Simulation summary

| Formula | Symmetry | System | Functional | Remark | Result |
|---|---|---|---|---|---|
| MgNi2In | P4/mmm | Li substituting for Mg, 1 in 8 | optB88-vdW | - | density of states within about 0.4 eV of the Fermi energy 0.518 states/eV per atom |
| HfNbN$_{2}$ | #57 | neutral antisite niobium on the hafnium sublattice, periodic cell with 32 atoms | r2SCAN | - | density of states within about 0.4 eV of the Fermi energy 0.301 states/eV per atom |
| BaPtSnGe$_{2}$ | #107 | - | LDA | - | density of states within about 0.4 eV of the Fermi energy 0.369 states/eV per atom |
| TaMo3 | P4/nmm | Ti substituting for Ta, 1 in 8 | HSE06 | - | density of states within about 0.4 eV of the Fermi energy 0.341 states/eV per atom |
| Sr2Pt3Zn6 | P-62m | - | PBEsol | - | density of states within about 0.4 eV of the Fermi energy 0.378 states/eV per atom; VRH shear modulus G 24.62 GPa; polycrystalline Young's modulus (Hill) 66.28 GPa; C11 116.7 GPa; C12 62.18 GPa; C13 52.91 GPa |
| Mg$_{3}$Y$_{3}$PdAuCu | #143 | neutral yttrium vacancy, periodic cell with 27 atoms | AM05 | doubtful: the average over energy may be far from the value at the Fermi level itself, and can even change the other way | density of states within about 0.4 eV of the Fermi energy 0.746 states/eV per atom |
| Ba$_{2}$Pd$_{5}$B$_{4}$ | #12 | boron-site nitrogen (9-fold site), site fraction 1/12 | HSE06 | - | density of states within about 0.4 eV of the Fermi energy 0.169 states/eV per atom |
| Ba$_{2}$Ag$_{3}$ZnAl$_{4}$ | #115 | - | rev-vdW-DF2 | - | density of states within about 0.4 eV of the Fermi energy 0.620 states/eV per atom |
| MnCoNi2 | P4/mmm | - | r2SCAN+rVV10 | - | density of states within about 0.4 eV of the Fermi energy 0.607 states/eV per atom; DOS spin polarization near E$_{F}$ -44.06 %; maximum local spin moment 3.612 μ_B |
| Ti$_{5}$Cu$_{2}$Al$_{3}$ | #2 | neutral antisite copper on the titanium sublattice (next to 8 Al and 4 Ti), periodic cell with 30 atoms | r2SCAN | - | density of states within about 0.4 eV of the Fermi energy 0.837 states/eV per atom |
| Zr$_{5}$Cu$_{3}$ | #123 | - | PBEsol | - | density of states within about 0.4 eV of the Fermi energy 0.839 states/eV per atom |
| Ta2Sn3Se10 | P-1 | neutral Se-on-Sn antisite (site 2 of 2), 30-atom cell | HSE06+D3(BJ) | - | density of states within about 0.4 eV of the Fermi energy 0.172 states/eV per atom |
| Sc$_{4}$MoAl$_{3}$ | #139 | scandium-site titanium, with 25% titanium | HSE06 | - | density of states within about 0.4 eV of the Fermi energy 0.358 states/eV per atom |
| Sr$_{2}$Ni$_{4}$Ga$_{3}$Sn | #21 | nickel-site zinc (site 2 of 3), site fraction 1/12 | HSE06 | - | density of states within about 0.4 eV of the Fermi energy 0.418 states/eV per atom |
| YCuP | #109 | yttrium-site lutetium, site fraction 1/10 | HSE06 | - | density of states within about 0.4 eV of the Fermi energy 0.320 states/eV per atom |
| Ba$_{2}$Au$_{2}$Al$_{6}$Si$_{3}$ | #107 | - | vdW-DF2 | - | density of states within about 0.4 eV of the Fermi energy 0.324 states/eV per atom |
| V4CuAgGa2 | Pm | - | r2SCAN | - | density of states within about 0.4 eV of the Fermi energy 0.660 states/eV per atom; VRH shear modulus G 58.43 GPa; polycrystalline Young's modulus (Hill) 155.4 GPa; mixing energy relative to V$_{2}$CuGa and V$_{2}$AgGa in the P21/m structure 13.14 meV atom⁻¹; VRH Poisson's ratio 0.330; longitudinal wave velocity of the polycrystalline aggregate 5.482 km/s |
| CoGa$_{4}$Al | #140 | neutral antisite aluminum on the gallium sublattice, periodic cell with 24 atoms | r2SCAN-L | - | density of states within about 0.4 eV of the Fermi energy 0.387 states/eV per atom |
| Ag3Sn | P63/mmc | - | r2SCAN | - | density of states within about 0.4 eV of the Fermi energy 0.251 states/eV per atom |
| Sc$_{6}$As$_{4}$SeS | #5 | - | TM | - | density of states within about 0.4 eV of the Fermi energy 0.329 states/eV per atom |
| Hf$_{4}$Cu$_{4}$Ge$_{2}$Si$_{2}$Bi$_{3}$Sb | #42 | - | HSE06 | - | density of states within about 0.4 eV of the Fermi energy 0.204 states/eV per atom |
| Co$_{2}$CuAl$_{3}$ | #123 | copper-site manganese, site fraction 1/4 | r2SCAN | - | density of states within about 0.4 eV of the Fermi energy 0.423 states/eV per atom |
| In5S8 | I-4m2 | - | HISS | - | density of states within about 0.4 eV of the Fermi energy 0.614 states/eV per atom |
| Ti$_{2}$TaRuAl$_{4}$ | #25 | neutral antisite titanium on the tantalum sublattice, periodic cell with 32 atoms | HSE03 | - | density of states within about 0.4 eV of the Fermi energy 0.532 states/eV per atom |